DFT results

compound & symmetry & case & method & remark & result \\
\hline
CaB$_{2}$C$_{2}$(101) & I4/mcm, #140 & - & r2SCAN+rVV10 & - & ionization potential (semilocal DFT) 4.45 eV; electron affinity (semilocal DFT) 3.84 eV \\
ZrSnO4 & P2/c & (11-1) surface & r2SCAN+rVV10 & about 0.5 eV less on a face of like energy & ionization potential (semilocal DFT) 7.77 eV; electron affinity (semilocal DFT) 3.61 eV \\
spinel Y2CdS4 & Fd-3m & (100) surface, atoms: as cut, against: water & r2SCAN+rVV10 & - & ionization potential (semilocal DFT) 5.03 eV; electron affinity (semilocal DFT) 3.48 eV \\
HoTaO4 & C2/c & (110) surface, against: SiC & r²SCAN & 4f levels left out & ionization potential (semilocal DFT) 5.70 eV; electron affinity (semilocal DFT) 1.07 eV; CBO relative to cubic SiC (no hybrid functional) 3.41 eV; hole barrier height from cubic SiC without a hybrid functional -0.49 eV; minimum barrier height (electron or hole) from cubic SiC in semilocal DFT -0.49 eV \\